Simulation summary

tetragonal Ta$_{4}$CoTe$_{4}$ (space group P4/m) by r2SCAN+rVV10 → net magnetic moment μ 0.00 μB per atom
triclinic Ni$_{2}$KF$_{8}$ (space group P$\bar{1}$) by r2SCAN+rVV10 → net magnetic moment μ 0.27 μB per atom
NaB6 (space group Pm-3m) by r2SCAN+rVV10 → net magnetic moment μ 0.00 μB per atom
rhombohedral BiTmO$_{3}$ (space group R3c) by DFT-r2SCAN (remark: 4f moments left out) → net magnetic moment μ 0.00 μB per atom
rhombohedral Fe$_{3}$KO$_{5}$ (space group R32) by PBE+U → net magnetic moment μ 0.00 μB per atom
rhombohedral BPS$_{3}$ (space group R3) by r2SCANh → net magnetic moment μ 0.00 μB per atom
SrGaN (space group P4/nmm) by DFT-r2SCAN → net magnetic moment μ 0.00 μB per atom
orthorhombic AuAg$_{2}$Cs$_{3}$ (space group Immm) by DFT-PBE → net magnetic moment μ 0.00 μB per atom